DFT results

| crystal | system | functional | remark | shortest distance across the site, C-C (charge state -2) [Å] |
|---|---|---|---|---|
| ordinary bond between two C atoms close to where SiO2 meets the polar faces of 4H-SiC (interface model 4) | 1.1 Å into the 4H-SiC from interface 1, the Si face, (0001), of 4H-SiC against SiO2, at a site bonded to 1 C + 3 Si | HSE06 | one site in one model | 3.04 |